B4 ZnO, under an applied pressure of 8 GPa by PBEsol → shear modulus (Hill average) 32.29 GPa, Young's modulus (Hill average) 91.46 GPa, elastic constant C11 227.0 GPa, elastic constant C12 166.1 GPa, elastic constant C13 152.4 GPa; vs experiment: ZnO (P63mc) at ambient pressure: shear modulus = 45.5 GPa (single crystal, 298 K), C11 = 209 GPa (bulk), C12 = 121.1 GPa (single crystal), C13 = 105.1 GPa (single crystal); ZnO (wurtzite, P63mc) at ambient pressure: Young's modulus = 124 GPa
B1 BaSe by PBE → shear modulus (Hill average) 21.20 GPa, Young's modulus (Hill average) 53.15 GPa, elastic constant C11 80.07 GPa, elastic constant C12 13.93 GPa, elastic constant C44 15.62 GPa, Poisson's ratio (Hill average) 0.254
rorisite (CaFCl) in P4/nmm by PBEsol → shear modulus (Hill average) 29.68 GPa, Young's modulus (Hill average) 76.27 GPa, elastic constant C11 107.4 GPa, elastic constant C12 36.36 GPa, elastic constant C13 46.07 GPa
ZrIr2Zn in Fm-3m by PET-OMAD-S (machine-learned potential) → shear modulus (Hill average) 69.07 GPa, Young's modulus (Hill average) 186.9 GPa, elastic constant C11 255.0 GPa, elastic constant C12 190.4 GPa, elastic constant C44 114.2 GPa, Poisson's ratio (Hill average) 0.353
hexagonal NiTe by SevenNet-0 (machine-learned potential) → shear modulus (Hill average) 11.72 GPa, Young's modulus (Hill average) 33.95 GPa, elastic constant C11 136.4 GPa, elastic constant C12 115.4 GPa, elastic constant C13 83.49 GPa, elastic constant C33 163.9 GPa
pyrite-type RuSe2 by PET-OMAD-S (machine-learned potential) → shear modulus (Hill average) 100.9 GPa, Young's modulus (Hill average) 245.4 GPa, elastic constant C11 314.2 GPa, elastic constant C12 58.90 GPa, elastic constant C44 86.13 GPa, Poisson's ratio (Hill average) 0.216
Y3LuPt4Sb4 in P-43m by PBEsol → shear modulus (Hill average) 53.77 GPa, Young's modulus (Hill average) 139.1 GPa, highest zone-centre vibration of the computed cell 204.8 cm⁻¹, energy of mixing from YPtSb and LuPtSb in the F-43m structure 0.510 meV/atom, Poisson's ratio (Hill average) 0.293, longitudinal speed of sound in a polycrystal 4.228 km/s
VAlNAs in P3m1 by MACE-MPA-0 (machine-learned potential) (remark: doubtful: it relaxed to a cell whose proportions differ from the given one's by over 8%) → shear modulus (Hill average) 33.10 GPa, Young's modulus (Hill average) 89.81 GPa, elastic constant C11 139.6 GPa, elastic constant C12 99.87 GPa, elastic constant C13 67.45 GPa, elastic constant C33 191.6 GPa
ZrSiS in P4/nmm by PBEsol → shear modulus (Hill average) 95.68 GPa, Young's modulus (Hill average) 234.0 GPa, elastic constant C11 268.7 GPa, elastic constant C12 85.11 GPa, elastic constant C13 81.78 GPa, elastic constant C33 234.1 GPa
MgO in Fm-3m, -0.5% biaxial strain in the (001) plane by PBEsol → shear modulus (Hill average) 127.5 GPa, Young's modulus (Hill average) 302.9 GPa, energy relative to the unstrained cell 0.493 meV/atom, mean in-plane stress, positive in tension -1.681 GPa, Poisson's ratio (Hill average) 0.188; vs experiment: unstrained MgO (Fm-3m): Young's modulus = 332 GPa (Kodak Irtran 5), Poisson's ratio = 0.18 (298 K); unstrained MgO (periclase, Fm-3m): shear modulus = 130.3 GPa (298 K, isotropic average)
beta-H2CdO2, -2.4% (0001) biaxial strain by PBE+D3(BJ) → shear modulus (Hill average) 22.92 GPa, Young's modulus (Hill average) 60.12 GPa, elastic constant C11 114.1 GPa, elastic constant C12 61.36 GPa, elastic constant C13 26.51 GPa
NbAlC in P4/nmm by SevenNet-0 (machine-learned potential) (remark: doubtful: the cell is unstable against strain in DFT) → shear modulus (Hill average) 57.39 GPa, Young's modulus (Hill average) 153.6 GPa, elastic constant C11 284.4 GPa, elastic constant C12 201.1 GPa, elastic constant C13 109.7 GPa, elastic constant C33 153.6 GPa